formula; symmetry; system; method; remark; result
I4 Mg1 V1; R-3m, no. 166; -; LDA; -; maximum local spin moment 2.967 μB
Ba1 Sr1 Te2; R-3m, no. 166; +3% uniaxial strain along [11-20], other dimensions held; MACE-MPA-0 (machine-learned potential); without LO-TO splitting; top zone-centre optical mode 121 cm⁻¹